crystal & space group & system & method & remark & result \\
\hline
SiO$_{2}$(101) (α-cristobalite, 4.9 single silanols/nm²) & - & band of the C-O stretch of CO bonded to Ru (the higher in wavenumber of 2 such; one mode per cell) at the reacting site after the step O-H* + RuCpEt(CO)2 → O-Ru(C5H5)(CO)2* + C2H6, 1.6 nm² cell & rev-vdW-DF2 & such values missed their lab check in r2SCAN+rVV10; the product may have lower forms & ν̃_harm 2038 cm^-1 \\
GaN & - & F–P complex (F$_{i}$–P$_{N}$), charge -1, Cs symmetry, local vibrational mode: the 2nd highest of 9, mostly of atoms other than the defect's F & HSE06 at r2SCAN's lattice & the structure may be metastable in r2SCAN & ν$_{harm}$ 800 cm^-1 \\
hydroxylated monoclinic HfO2(-111), with 2.3 terminal OH and 2.3 bridging OH per nm² & - & band of the torsion of OH bonded to Hf (mixed with the Hf-O stretch of OH bonded to Hf; 3 modes per cell), 1.3 nm² cell & DFT-PBEsol & such values missed their lab check in r2SCAN+rVV10 & intensity-weighted band centre (harmonic) 544 cm^-1 \\
clean (100) face of silicon with p(2×2)-ordered buckled dimers & - & band of the Hf-N stretch of N bonded to two C and Hf (mixed with the rock of CH3 bonded to C; 2 modes per cell) at the reacting site after the step Hf(NEtMe)4 → Hf(NEtMe)3* + NEtMe*, 1.2 nm² cell & DFT-PBEsol & the product may have lower forms & intensity-weighted band centre (harmonic) 565 cm^-1 \\
adsorbate-free Ir(111) & - & band of the Ir-H stretch of IrH bonded to 9 Ir (one mode per cell) at the reacting site before the step C5H5* + H* → CpH (earlier: CpH dissociates at a bond to H), 1.0 nm² cell & DFT-PBEsol & such values missed their lab check in r2SCAN+rVV10 & ν̃_harm 2162 cm^-1 \\
Si$_{3}$N$_{4}$ (amorphous, surface NH$_{2}$: 4.3 nm⁻², surface NH: 4.3 nm⁻²) & - & band of the rock of NH2 bonded to Si (the higher in wavenumber of 2 such; one mode per cell) at the reacting site after the step N-H* + Hf(NMe2)4 → N-Hf(NMe2)3* + HNMe2, 1.2 nm² cell & rev-vdW-DF2 & such values missed their lab check in r2SCAN+rVV10; one small patch, and a learned potential made the glass; the product may have lower forms & ν̃_harm 892 cm^-1 \\
hydroxyl-covered (0001) face of alpha-Al$_{2}$O$_{3}$ with 15.3 bridged OH groups/nm² & - & loss peak (mostly the O-H stretch of hydrogen-bonded OH bonded to two Al; the higher in wavenumber of 2 such) in the infrared difference spectrum (after less before, reacting groups only, field normal to the surface, 20 cm-1 line width) of the step O-SiMe3* + ZnEt2 → O-ZnEt* + SiMe3Et (earlier: SiMe3(NMe2) binds at O-H and loses NMe2 as HNMe2), 1.4 nm² cell & r2SCAN+rVV10 & such values missed their lab check in r2SCAN+rVV10; the product may have lower forms & ν̃_harm 3861 cm^-1 \\
amorphous InGaZnO4 with 6.9 OH per nm² & - & band of the Si-Cl stretch of Cl bonded to Si (mixed with the Si-Si stretch of Si bonded to three Cl and Si; the higher in wavenumber of 2 such; one mode per cell) at the reacting site after the step O-Si(SiCl3)Cl2* + H2O → O-Si(SiCl3)Cl(OH)* + HCl (earlier: Si2Cl6 binds at O-H and loses Cl as HCl; SiCl3 = trichlorosilyl), 1.2 nm² cell & DFT-PBEsol & such values missed their lab check in r2SCAN+rVV10; one small patch, and a learned potential made the glass; another conformer than in r2SCAN+rVV10; the product may have lower forms & ν̃_harm 590 cm^-1 \\
CuAu-I ordered InGaAs2 & P-4m2 & Si on In's site next to a vacancy of In, In and Ga in alternate (001) planes (the real alloy is mostly random), charge -1, Cs symmetry, local vibrational mode: the 2nd highest of 3 & PBEsol at r2SCAN's lattice & - & harmonic wavenumber for a supercell of 64 lattice sites with single-k-point sampling 326 cm^-1 \\
4H-SiC & P6$_{3}$mc & Mg–As complex (Mg$_{Si}$–As$_{Si}$), 4H polytype, charge -1, C1 symmetry, local vibrational mode: the highest of 5, mostly of atoms other than the defect's Mg & PBEsol at r2SCAN's lattice & the structure may be metastable in r2SCAN; may lie within the host's longitudinal optical band & ν$_{harm}$ 954 cm^-1 \\
hexagonal La$_{2}$O$_{3}$ & - & H–Al complex (H$_{i}$–Al$_{La}$), charge -1, Cs symmetry, local vibrational mode: the 2nd highest of 7 & HSE06 at r2SCAN's lattice & - & harmonic wavenumber for a supercell of 70 lattice sites with single-k-point sampling 920 cm^-1 \\